{"compound": "Pt2 Sc1 Zn1", "space_group": "I4/mmm", "method": "HSE06", "c13 [GPa]": 133.6, "c33 [GPa]": 246.6, "c44 [GPa]": 88.72, "ν_VRH": 0.311, "polycrystalline longitudinal sound velocity [km/s]": 4.487, "shear sound speed (polycrystalline) [km/s]": 2.351}